Calculated properties

r²SCAN on HSE06 geometries run on monoclinic ZrO2 (P21/c), Ca on Zr's site next to Ti on Zr's site, charge -1, spin 1/2, about C1 symmetry, nucleus: O with 1 Ti at 1.86 Å, 1 Zr at 2.14 Å and 1 Ca at 2.56 Å, 2.17 Å from the atom with the most spin (remark: this charge is never the stable one) finished: CQ(¹⁷O) = -5.68 MHz, ∫(ρ↑ − ρ↓) dV over the atom's Voronoi cell = 0.381 electrons
r²SCAN on HSE06 geometries run on alpha-aluminium oxide, C-Ga pair (C_O–Ga_Al), charge 0, spin 1, about C1 symmetry, nucleus: O with 4 Al at 1.86 to 1.99 Å, 2.73 Å from the atom with the most spin, mean of 2 alike finished: CQ(¹⁷O) = 2.14 MHz, ∫(ρ↑ − ρ↓) dV over the atom's Voronoi cell = 0.043 electrons
r²SCAN on HSE06 geometries run on monoclinic hafnium dioxide, Ag interstitial, charge 0, spin 1/2, about C1 symmetry, nucleus: O with 3 Hf at 2.03 to 2.15 Å, 2.56 Å from the atom with the most spin (remark: this charge is never the stable one; the sign means little, as η is near 1) finished: CQ(¹⁷O) = 0.65 MHz
r²SCAN on HSE06 geometries run on α-quartz germanium oxide (P3₁21), N-Y pair (N_O–Y_Ge), charge 0, spin 1, about C1 symmetry, nucleus: O with 1 Ge at 1.71 Å and 1 Y at 2.09 Å, 2.82 Å from the atom with the most spin finished: CQ(¹⁷O) = -5.72 MHz, ∫(ρ↑ − ρ↓) dV over the atom's Voronoi cell = 0.042 electrons
HSE06 run on monoclinic gallia, Bi replacing Ga, charge +1, spin 1/2, on the Ga site with 6 O at a mean 2.00 Å, about Cs symmetry, nucleus: O with 3 Ga at 1.89 to 2.13 Å and 1 Bi at 2.20 Å, 2.2 Å from the atom with the most spin (remark: the sign means little, as η is near 1) finished: CQ(¹⁷O) = -1.85 MHz, EFG asymmetry (Vxx − Vyy)/Vzz = 0.93
r²SCAN on HSE06 geometries run on c-indium sesquioxide, Se replacing O, charge +1, spin 1/2, about C1 symmetry, nucleus: O with 4 In at 2.17 to 2.26 Å, 3.31 Å from the atom with the most spin (remark: this charge is never the stable one) finished: CQ(¹⁷O) = 2.20 MHz, ∫(ρ↑ − ρ↓) dV over the atom's Voronoi cell = 0.040 electrons
r²SCAN on HSE06 geometries run on α-quartz silicon dioxide, Sn-Na pair (Sn_Si–Naᵢ), charge 0, spin 1/2, about C1 symmetry, nucleus: O with 1 Si at 1.59 Å, 1 Sn at 2.03 Å and 1 Na at 2.34 Å, 2.03 Å from the atom with the most spin finished: CQ(¹⁷O) = -4.34 MHz, ∫(ρ↑ − ρ↓) dV over the atom's Voronoi cell = 0.020 electrons
HSE06 run on HZO (Pc), Sc-vacancy pair (Sc_Hf–Va_O), polar orthorhombic phase, Hf and Zr in alternate (001) planes, charge +2, spin 1/2, on the O site with 2 Hf and 1 Zr at a mean 2.11 Å, about C1 symmetry, nucleus: O with 1 Hf at 2.06 Å, 1 Sc at 2.10 Å and 1 Zr at 2.20 Å, 2.72 Å from the atom with the most spin (remark: the sign means little, as η is near 1) finished: CQ(¹⁷O) = 1.05 MHz, EFG asymmetry (Vxx − Vyy)/Vzz = 0.99
r²SCAN on HSE06 geometries run on B1 magnesia, Cr replacing Mg, charge 0, spin 2, about D4h symmetry, nucleus: O with 1 Cr at 2.07 Å and 5 Mg at 2.12 to 2.13 Å, 2.07 Å from the atom with the most spin, mean of 2 alike finished: CQ(¹⁷O) = -1.31 MHz, ∫(ρ↑ − ρ↓) dV over the atom's Voronoi cell = 0.034 electrons
PBEsol on HSE06 geometries run on hafnon (hafnium orthosilicate), P-Ti pair (P_Si–Ti_Hf), charge 0, spin 1/2, about C2v symmetry, nucleus: O with 1 Si at 1.62 Å, 1 Hf at 2.10 Å and 1 Ti at 2.14 Å, 2.14 Å from the atom with the most spin, mean of 2 alike (remark: the sign means little, as η is near 1) finished: CQ(¹⁷O) = -2.47 MHz
r²SCAN on HSE06 geometries run on rutile SnO2 (P42/mnm), Al on Sn's site next to N on O's site, charge -1, spin 1/2, about C2v symmetry, nucleus: O with 3 Sn at 2.05 to 2.07 Å, 3.22 Å from the atom with the most spin, mean of 2 alike finished: CQ(¹⁷O) = 6.07 MHz, ∫(ρ↑ − ρ↓) dV over the atom's Voronoi cell = -0.004 electrons
r²SCAN on HSE06 geometries run on zincite (zinc(II) oxide), Mg-Sn pair (Mg_Zn–Sn_Zn), charge +1, spin 1/2, about Cs symmetry, nucleus: O with 1 Sn at 2.03 Å and 3 Zn at 2.04 Å, 2.03 Å from the atom with the most spin (remark: probably depends on the cell's size) finished: CQ(¹⁷O) = -2.80 MHz, ∫(ρ↑ − ρ↓) dV over the atom's Voronoi cell = 0.067 electrons
r²SCAN on HSE06 geometries run on rutile (titania), F-Mg pair (F_O–Mg_Ti), charge 0, spin 1/2, about C1 symmetry, nucleus: O with 3 Ti at 1.92 to 2.05 Å, 2.77 Å from the atom with the most spin, mean of 2 alike (remark: this charge is never the stable one) finished: CQ(¹⁷O) = 1.37 MHz, ∫(ρ↑ − ρ↓) dV over the atom's Voronoi cell = 0.024 electrons